At the r2SCAN+rVV10 level, the (101) facet of Sc5SnTe5 (space group C2/m, no. 12) shows a surface formation energy of 0.62 J/m².